With DFT-HSE06, we obtain for BaMgAg2V2O8 (space group P-3) a calculated smallest direct gap of 4.700 eV.